First-principles data

ScPtAl (Pnma, orthorhombic) | r2SCAN meta-GGA | average on-site IFC (Sc): 103 N/m | average on-site IFC (Pt): 138 N/m | average on-site IFC (Al): 131 N/m
C₁₂H₈MnN₄S₂ (C2/c, monoclinic) | r2SCAN+rVV10 and HSE06 | electronic dielectric constant: 3.21 | ionic contribution to the dielectric constant: 1.70 | refr. index: 1.79 | birefringence magnitude: 0.322 | normal-incidence reflectivity from ε_∞: 0.081 | electronic polarizability volume: 31.9 Å³ per formula unit
Rb₂GeSi₃O₉ (P6₃/m, hexagonal), electrons as charge carriers | HSE06 + SOC | Seebeck coefficient (1e+18 cm⁻³ doping, 600 K): -477 μV K⁻¹ | Seebeck coefficient (1e+19 cm⁻³ doping, 600 K): -282 μV K⁻¹ | Seebeck coefficient (1e+20 cm⁻³ doping, 600 K): -112 μV K⁻¹
Mg₄TeSe₃ (R3m, rhombohedral) | r2SCAN+rVV10 and r2SCAN | frequency of the most intense IR-active phonon: 265 cm-1 | intensity of the strongest IR band: 837 km/mol | total infrared absorption intensity: 2222 km/mol | ω_LO,max: 339 cm-1